Simulation summary

| crystal | space group | functional | result |
|---|---|---|---|
| NiAgF<sub>3</sub> | Cmcm | r²SCAN+U | principal EFG component V<sub>zz</sub> at the Ag site 3.58 ×10²¹ V/m²; silver electric field gradient (EFG) asymmetry parameter 0.18; principal EFG component V<sub>zz</sub> at the Ni site -2.02 ×10²¹ V/m²; nickel electric field gradient (EFG) asymmetry parameter 0.20; Ni NQCC (absolute value) 7.91 MHz; highest Ni NQR frequency 3.98 MHz |
| CaMg2Se3 | Immm | r2SCAN meta-GGA | principal EFG component V<sub>zz</sub> at the Ca site -1.03 ×10²¹ V/m²; calcium electric field gradient (EFG) asymmetry parameter 0.48; Ca NQCC (absolute value) 1.01 MHz; highest Ca NQR frequency 0.212 MHz; principal EFG component V<sub>zz</sub> at the Mg site 0.54 ×10²¹ V/m²; magnesium electric field gradient (EFG) asymmetry parameter 0.31 |
| In<sub>3</sub>NaCl<sub>4</sub> | Pmn2<sub>1</sub> | r²SCAN+rVV10 | principal EFG component V<sub>zz</sub> at the Na site 1.11 ×10²¹ V/m²; sodium electric field gradient (EFG) asymmetry parameter 0.01; Na NQCC (absolute value) 2.79 MHz; highest Na NQR frequency 1.39 MHz |
| TcCdF<sub>6</sub> | R-3 | r2SCAN meta-GGA | principal EFG component V<sub>zz</sub> at the Cd site -1.65 ×10²¹ V/m²; cadmium electric field gradient (EFG) asymmetry parameter 0.00; principal EFG component V<sub>zz</sub> at the Tc site -0.95 ×10²¹ V/m²; technetium electric field gradient (EFG) asymmetry parameter 0.00; Tc NQCC (absolute value) 2.97 MHz; highest Tc NQR frequency 0.495 MHz |
| Ta<sub>6</sub>ThCl<sub>18</sub> | R-3 | r²SCAN+rVV10 | principal EFG component V<sub>zz</sub> at the Th site -4.93 ×10²¹ V/m²; thorium electric field gradient (EFG) asymmetry parameter 0.00; Th NQCC (absolute value) 370 MHz; highest Th NQR frequency 111 MHz; principal EFG component V<sub>zz</sub> at the Ta site -5.44 ×10²¹ V/m²; tantalum electric field gradient (EFG) asymmetry parameter 0.03 |
| InAu<sub>10</sub>Ba | Pmmm | r2SCAN meta-GGA | principal EFG component V<sub>zz</sub> at the Ba site 7.31 ×10²¹ V/m²; barium electric field gradient (EFG) asymmetry parameter 0.69; Ba NQCC (absolute value) 41.7 MHz; highest Ba NQR frequency 22.4 MHz; principal EFG component V<sub>zz</sub> at the In site 16.5 ×10²¹ V/m²; indium electric field gradient (EFG) asymmetry parameter 0.56 |
| GaCa<sub>4</sub>P | P4/mmm | r2SCAN meta-GGA | principal EFG component V<sub>zz</sub> at the Ca site -1.50 ×10²¹ V/m²; calcium electric field gradient (EFG) asymmetry parameter 0.41; Ca NQCC (absolute value) 1.48 MHz; highest Ca NQR frequency 0.312 MHz; principal EFG component V<sub>zz</sub> at the Ga site 3.79 ×10²¹ V/m²; gallium electric field gradient (EFG) asymmetry parameter 0.00 |
| PuAg<sub>2</sub>Tl<sub>2</sub>Se<sub>4</sub> | C2/m | r²SCAN+rVV10 | principal EFG component V<sub>zz</sub> at the Tl site -3.65 ×10²¹ V/m²; thallium electric field gradient (EFG) asymmetry parameter 0.01; principal EFG component V<sub>zz</sub> at the Ag site 0.66 ×10²¹ V/m²; silver electric field gradient (EFG) asymmetry parameter 0.61 |
| Ce3PdPt2InSn2 | Amm2 | r2SCAN meta-GGA | principal EFG component V<sub>zz</sub> at the Pd site -1.41 ×10²¹ V/m²; palladium electric field gradient (EFG) asymmetry parameter 0.04; Pd NQCC (absolute value) 22.4 MHz; highest Pd NQR frequency 6.73 MHz; principal EFG component V<sub>zz</sub> at the In site 5.57 ×10²¹ V/m²; indium electric field gradient (EFG) asymmetry parameter 0.15 |
| LiSi2B | P42/nmc | r2SCAN meta-GGA | principal EFG component V<sub>zz</sub> at the Li site -0.077 ×10²¹ V/m²; lithium electric field gradient (EFG) asymmetry parameter 0.88; Li NQCC (absolute value) 0.074 MHz; highest Li NQR frequency 0.042 MHz; principal EFG component V<sub>zz</sub> at the B site 0.30 ×10²¹ V/m²; boron electric field gradient (EFG) asymmetry parameter 0.21 |
| Rh<sub>3</sub>Fe<sub>2</sub>Mg | P4/mmm | r2SCAN meta-GGA | principal EFG component V<sub>zz</sub> at the Mg site -0.02 ×10²¹ V/m²; principal EFG component V<sub>zz</sub> at the Fe site 0.67 ×10²¹ V/m²; iron electric field gradient (EFG) asymmetry parameter 0.00 |
| BaSnBi | Cmcm | r²SCAN+rVV10 | principal EFG component V<sub>zz</sub> at the Bi site 50.5 ×10²¹ V/m²; bismuth electric field gradient (EFG) asymmetry parameter 0.58; Bi NQCC (absolute value) 515 MHz; highest Bi NQR frequency 83.5 MHz |